First-principles data

Ba3SrFe2Se9 (space group P3m1), at 3 GPa / r2SCAN (remark: not the ground state) / average DOS within approximately ±0.4 eV of the Fermi level 0.479 states/eV per atom / maximum local spin moment 3.381 Bohr magnetons / spin polarization near the Fermi level 0.62 %
VW3Se8 (space group Pmm2) / rev-vdW-DF2 / average DOS within approximately ±0.4 eV of the Fermi level 0.345 states/eV per atom
VO (space group R-3m), started as C2/m / WC / average DOS within approximately ±0.4 eV of the Fermi level 0.685 states/eV per atom
Ir8Li3HgGe4 (space group I4/mmm) / LDA (remark: doubtful) / average DOS within approximately ±0.4 eV of the Fermi level 0.264 states/eV per atom
Sr2AgHgBi2 (space group P3m1), (0001) plane strained biaxially by +1.5%, remaining dimensions unchanged / r2SCAN+rVV10+SOC / average DOS within approximately ±0.4 eV of the Fermi level 0.240 states/eV per atom
Mn5Pt (space group Cmmm), sheared by +3.38% between the [001] and [100] axes / HSE06 / average DOS within approximately ±0.4 eV of the Fermi level 0.374 states/eV per atom
Ir4Fe (space group C2/m), under 8 GPa pressure / BEEF-vdW / average DOS within approximately ±0.4 eV of the Fermi level 0.984 states/eV per atom / maximum local spin moment 2.258 Bohr magnetons
Ni2Cu7Sn3 (space group Imm2) / HISS / average DOS within approximately ±0.4 eV of the Fermi level 0.243 states/eV per atom
V3Zn (space group Pm-3m), opposite spins on successive (111) layers / optB88-vdW / average DOS within approximately ±0.4 eV of the Fermi level 1.276 states/eV per atom / maximum local spin moment 0.000 Bohr magnetons
Ti4GaC3 MAX phase, (0001)-plane biaxial strain: -1% / PBEsol / average DOS within approximately ±0.4 eV of the Fermi level 0.267 states/eV per atom / strain energy 3.429 meV atom⁻¹ / mean in-plane stress (negative in compression) -4.724 GPa
VNi (space group P4/mmm) / PBEsol / average DOS within approximately ±0.4 eV of the Fermi level 0.945 states/eV per atom / G_VRH 91.57 GPa / Young's modulus E in the Hill approximation 242.1 GPa / elastic stiffness constant C11 416.7 GPa / elastic stiffness constant C12 95.51 GPa / elastic stiffness constant C13 160.8 GPa
Sc3Zn4Si4 (space group Immm), -2.4% uniaxial strain along [010] / r2SCAN / average DOS within approximately ±0.4 eV of the Fermi level 0.411 states/eV per atom / strain energy 4.057 meV atom⁻¹ / uniaxial stress (+ tensile, − compressive) -3.211 GPa
Ti4Ir2Si3Ge (space group Cm) / r2SCAN+SOC / average DOS within approximately ±0.4 eV of the Fermi level 0.495 states/eV per atom
Nb6MoMn (space group Cmmm) / PBEsol / average DOS within approximately ±0.4 eV of the Fermi level 0.881 states/eV per atom / energy relative to the I4/mmm ordering -1.272 meV atom⁻¹
Ba4Sn3Ge9 (space group Cm), ε = +1.6% along [001], all other strain components zero / HSE03 / average DOS within approximately ±0.4 eV of the Fermi level 0.364 states/eV per atom
LaCuSb (space group P63/mmc) / LDA / average DOS within approximately ±0.4 eV of the Fermi level 0.226 states/eV per atom